First-principles data

W₄Se₅S₃ [R3m, rhombohedral] by r2SCAN+rVV10 => calculated density 8.61 g cm⁻³, decomposition energy ΔEd (compound minus competing phases) 7 meV per atom, E_coh 5.41 eV/atom
Na4NpO5 [I4/m] by r2SCAN+U => calculated density 5.28 g cm⁻³, decomposition energy ΔEd (compound minus competing phases) -56 meV per atom